[rev-vdW-DF2] BH₃* + F* → BH₂* + HF* on Mo(110) (10.7 F/nm² precoverage), 1.12 nm² cell (remark: this method missed its lab check on clean surfaces' barriers; the layer has a lower arrangement that the search missed; the layer rearranges into a higher form than its reference, and a lower one may exist): difference in gas-referenced transition-state energy between the covered and clean surfaces (covered − clean) = 0.60 eV